First-principles data

Q: What does PBEsol give for Ca3LaSb3 (R3c)?
A: The net magnetic moment is 0.00 μB/atom.

Task: estimate the r²SCAN result for BeCFLiO3 (R3).
Answer: net magnetic moment 0.00 μB/atom

Task: estimate the r²SCAN+U+rVV10 result for Br3CrTeV (C2/m).
Answer: net magnetic moment 1.00 μB/atom

Task: estimate the r²SCAN+rVV10 result for AgBa3FeS5 (P-1).
Answer: net magnetic moment 0.00 μB/atom

Q: What does r²SCAN give for Ag3O8P2Ra (C2/m)?
A: The net magnetic moment is 0.00 μB/atom.

Q: What does r²SCAN give for Be3C4N8Rb2 (C2)?
A: The net magnetic moment is 0.00 μB/atom.

Task: estimate the r²SCAN+rVV10 result for As4Ni3Rb2 (Fmmm).
Answer: net magnetic moment 0.00 μB/atom

Task: estimate the r²SCAN result for InNbOs2 (Fm-3m).
Answer: net magnetic moment 0.00 μB/atom

Task: estimate the r²SCAN+U result for CrMnO5P (C2/c).
Answer: net magnetic moment 0.25 μB/atom

Task: estimate the r²SCAN result for Al2GeY (P4/mmm).
Answer: net magnetic moment 0.00 μB/atom

Task: estimate the r²SCAN result for LaO6Y3 (R-3m).
Answer: net magnetic moment 0.00 μB/atom

Q: What does HSE06 give for tellurium dioxide (Pmc21)?
A: The net magnetic moment is 0.00 μB/atom.

Q: What does r²SCAN+rVV10 give for Ga2SO2(SO4)2F2 (C2)?
A: The net magnetic moment is 0.00 μB/atom.

Task: estimate the r²SCAN+U result for Ca2CoFeO5 (Ima2).
Answer: net magnetic moment 0.00 μB/atom

Q: What does r²SCAN give for cubic perovskite H3PdSr?
A: The net magnetic moment is 0.00 μB/atom.

Q: What does r²SCAN give for LuMn4Sc3Si4 (Pm)?
A: The net magnetic moment is 0.00 μB/atom.

Q: What does r²SCAN+rVV10 give for PtTe2Zn (P42/mmc)?
A: The net magnetic moment is 0.00 μB/atom.

Q: What does r²SCANh give for GaAlP2 (I-42d)?
A: The net magnetic moment is 0.00 μB/atom.

Q: What does r²SCAN+rVV10 give for Bi3Cl2O4Tl (P4/mmm)?
A: The net magnetic moment is 0.00 μB/atom.

Q: What does r²SCAN+rVV10 give for AuBi2Rb5 (R-3m)?
A: The net magnetic moment is 0.00 μB/atom.

Task: estimate the r²SCAN+rVV10 result for LaFeSi (P4/nmm).
Answer: net magnetic moment 0.00 μB/atom

Q: What does r²SCANh give for Sr3UO6 (P21/c)?
A: The net magnetic moment is 0.00 μB/atom.

Q: What does r²SCAN give for marcasite-type iron diphosphide (Pnnm)?
A: The net magnetic moment is 0.00 μB/atom.

Q: What does r²SCAN give for LaRb2S4Sb (Cm)?
A: The net magnetic moment is 0.00 μB/atom.

Q: What does r²SCAN+rVV10 give for barium tetrafluoroberyllate (F-43m)?
A: The net magnetic moment is 0.00 μB/atom.

Task: estimate the HSE06+D3 result for AsFO2Zn (P1).
Answer: net magnetic moment 0.00 μB/atom

Task: estimate the r²SCAN result for As2Mn3Ni3Sb (P-62m) (remark: the magnetic order is undecided).
Answer: net magnetic moment 1.31 μB/atom

Task: estimate the r²SCAN result for GaLiO6Si2 (Ibam).
Answer: net magnetic moment 0.00 μB/atom

Task: estimate the r²SCAN result for ScCoGaAl4 (P4/mmm).
Answer: net magnetic moment 0.00 μB/atom

Q: What does HSE06+D3 give for rutile manganese(II) fluoride (P42/mnm)?
A: The net magnetic moment is 0.00 μB/atom.

Task: estimate the r²SCAN result for AsMgNa (P4/nmm).
Answer: net magnetic moment 0.00 μB/atom

Q: What does PBE give for orthorhombic NiSiTi (Pnma)?
A: The net magnetic moment is 0.00 μB/atom.